Calculations on Y₂CrZnAs₂O₂ in P4̄m2 with DFT-r2SCAN yield a reflectance at 450 nm of 34 %, a reflectance at 550 nm of 29 %, a reflectance at 633 nm of 25 % and a reflectance at 650 nm of 24 %.
With DFT-r2SCAN, we obtain for MnRh₃Al₂ in P3̄m1 a reflectance at 450 nm of 46 %, a reflectance at 550 nm of 49 %, a reflectance at 633 nm of 49 % and a reflectance at 650 nm of 49 %.
Calculations on Ba₂AuGa₄Al₃ in P4̄m2 with DFT-r2SCAN yield a reflectance at 450 nm of 57 %, a reflectance at 550 nm of 59 %, a reflectance at 633 nm of 55 % and a reflectance at 650 nm of 55 %.
With DFT-r2SCAN, we obtain for scandium trialuminide in R3̄m a reflectance at 450 nm of 59 %, a reflectance at 550 nm of 60 %, a reflectance at 633 nm of 61 % and a reflectance at 650 nm of 61 %.
Calculations on Pt₅Zn₂Ge in Pbam with DFT-r2SCAN yield a reflectance at 450 nm of 56 %, a reflectance at 550 nm of 64 %, a reflectance at 633 nm of 67 % and a reflectance at 650 nm of 69 %.
With DFT-r2SCAN, we obtain for Sr₂Pt₄Ga₃As in P4̄m2 a reflectance at 450 nm of 50 %, a reflectance at 550 nm of 62 %, a reflectance at 633 nm of 67 % and a reflectance at 650 nm of 68 %.
Calculations on Hf₂TaSe₆ in C2/m with r2SCAN+rVV10 yield a reflectance at 450 nm of 27 %, a reflectance at 550 nm of 43 %, a reflectance at 633 nm of 44 % and a reflectance at 650 nm of 43 %.
With DFT-r2SCAN, we obtain for SrNi₂Al₉ in P6/mmm a reflectance at 450 nm of 64 %, a reflectance at 550 nm of 67 %, a reflectance at 633 nm of 64 % and a reflectance at 650 nm of 64 %.
With r2SCAN+rVV10, we obtain for Zr₃SbS₈ in R3̄m a reflectance at 450 nm of 30 %, a reflectance at 550 nm of 34 %, a reflectance at 633 nm of 32 % and a reflectance at 650 nm of 32 %.
With DFT-r2SCAN, we obtain for Nb₆C₃N in R3 a reflectance at 450 nm of 51 %, a reflectance at 550 nm of 55 %, a reflectance at 633 nm of 56 % and a reflectance at 650 nm of 56 %.
Calculations on La₂Pd₄Sn₃ in Cmce with DFT-r2SCAN yield a reflectance at 450 nm of 45 %, a reflectance at 550 nm of 50 %, a reflectance at 633 nm of 53 % and a reflectance at 650 nm of 55 %.
Calculations on Th₃Pd₄ in R3̄ with DFT-r2SCAN yield a reflectance at 450 nm of 44 %, a reflectance at 550 nm of 49 %, a reflectance at 633 nm of 53 % and a reflectance at 650 nm of 54 %.
Calculations on Sc2Al in P63/mmc with DFT-r2SCAN yield a reflectance at 450 nm of 42 %, a reflectance at 550 nm of 45 %, a reflectance at 633 nm of 50 % and a reflectance at 650 nm of 51 %.
With DFT-r2SCAN, we obtain for Co₃Ir in Pmmn a reflectance at 450 nm of 67 %, a reflectance at 550 nm of 66 %, a reflectance at 633 nm of 65 % and a reflectance at 650 nm of 65 %.
Calculations on NbNiRu₂ in P4/mmm with DFT-r2SCAN yield a reflectance at 450 nm of 67 %, a reflectance at 550 nm of 66 %, a reflectance at 633 nm of 66 % and a reflectance at 650 nm of 66 %.
Calculations on TiRuPtZn in F4̄3m with DFT-r2SCAN yield a reflectance at 450 nm of 56 %, a reflectance at 550 nm of 48 %, a reflectance at 633 nm of 51 % and a reflectance at 650 nm of 52 %.